{"compound": "SrRuGe", "space_group": "P4/nmm", "method": "r2SCAN+rVV10", "atomic volume [Å^3/atom]": 22.8}
{"compound": "ZrFeIr", "space_group": "Imma", "system": "neutral Fe vacancy", "method": "DFT (r2SCAN)", "net moment change per monovacancy (ΔM_vac) [μ_B]": 2.77}
{"compound": "ScZr4N4", "space_group": "I4/m", "system": "(310) surface", "method": "the study of adsorption in HSE06 (starting from r2SCAN's structures)", "HSE06-calculated hydrogen adsorption energy ΔE_H [eV]": -0.62}
{"compound": "TaOsB", "space_group": "Pmma", "system": "(301) surface", "method": "r2SCAN+rVV10", "WF [eV]": 4.59}
{"compound": "tetragonal zircon BiVO4 (101) surface", "space_group": "I41/amd", "method": "DFT (r2SCAN)", "surface energy per unit area [J m⁻²]": 0.46}
{"compound": "Th2Tl", "space_group": "I4/mcm", "method": "DFT (PBEsol)", "magnetization M [μ_B/atom]": 0.00}
{"compound": "Mg1 O3 V1", "space_group": "Cmcm", "system": "element: V", "method": "r2SCAN+U+V", "average linear-response Hubbard U (r2SCAN) [eV]": 5.80, "average metal–ligand intersite Hubbard V from linear response (r2SCAN) [eV]": 1.34}
{"compound": "Ag2 Cd1 Ge1 Se2 Te2", "space_group": "C2", "method": "DFT (r2SCAN)", "atomic volume [Å^3/atom]": 29.3}
{"compound": "Li1 Sn3 Te4", "space_group": "I4/mmm", "method": "r2SCAN+rVV10", "shear modulus [GPa]": 20, "modulus of elasticity [GPa]": 53}
{"compound": "Ba2Nd2Cu2Ti2O11", "space_group": "P4/mmm", "method": "DFT (r2SCAN)", "shear modulus [GPa]": 84, "modulus of elasticity [GPa]": 211}
{"compound": "Sr23BeHf4O32", "space_group": "Cm", "method": "r2SCAN0", "total (electronic + ionic) dielectric constant": 11.7}
{"compound": "zinc blende MgS", "method": "r2SCANh", "magnetization M [μ_B/atom]": 0.00}
{"compound": "Li2 N2 Sn1", "space_group": "P-3m1", "method": "r2SCAN+rVV10", "magnetization M [μ_B/atom]": 0.00}
{"compound": "Cs2 N2 O5", "space_group": "Ima2", "method": "hybrid DFT (HSE06)", "theoretical minimum direct band gap [eV]": 4.29, "theoretical fundamental gap including spin–orbit effects [eV]": 4.19}
{"compound": "Ag1 C18 Hf36 Si17", "space_group": "P-6m2", "system": "spin-unpolarized", "method": "DFT (r2SCAN)", "mass per unit volume [g/cm³]": 10.73, "E_coh [eV per atom]": 7.05, "total DOS at the Fermi energy [per eV per atom]": 0.377}
{"compound": "Fe1 Ga1 Mn4 (001) surface", "space_group": "C2/m", "method": "DFT (r2SCAN)", "H adsorption energy (r2SCAN) [eV]": -0.63, "N adsorption energy (r2SCAN) [eV]": -1.61, "r2SCAN adsorption energy of H relative to that of N [eV]": 0.98}
{"compound": "La2Cu3", "space_group": "Cmcm", "method": "DFT (r2SCAN)", "mass per unit volume [g/cm³]": 6.93, "E_coh [eV per atom]": 4.08, "total DOS at the Fermi energy [per eV per atom]": 0.72}
{"compound": "Ca1 Mo1 O4 (010) surface", "space_group": "C2/m", "method": "DFT (r2SCAN)", "surface energy per unit area [J m⁻²]": 0.37}
{"compound": "ordered Ge0.1875Si0.8125", "space_group": "P1", "method": "DFT (r2SCAN)", "shear modulus [GPa]": 67, "modulus of elasticity [GPa]": 161}
{"compound": "HfTiSe4", "space_group": "P2/m", "method": "optB86b-vdW", "mass per unit volume [g/cm³]": 6.47, "E_compound − E_competing phases [meV per atom]": 16, "total DOS at the Fermi energy [per eV per atom]": 0.18}
{"compound": "As1 Ge38 I8 Sb7", "space_group": "R3", "method": "HSEsol", "theoretical Eg [eV]": 1.75}
{"compound": "Tb5Cu2Bi", "space_group": "I4/mcm", "method": "DFT (r2SCAN)", "shear modulus [GPa]": 22, "modulus of elasticity [GPa]": 58}
{"compound": "Be8 Cd7 P32 Sn16 Zn1 (101) surface", "space_group": "P-4", "method": "DFT (r2SCAN)", "surface energy per unit area [J m⁻²]": 0.84}
{"compound": "C1 Ga2 Ti6 (201) surface", "space_group": "P4/mmm", "method": "DFT (r2SCAN)", "surface energy per unit area [J m⁻²]": 2.10}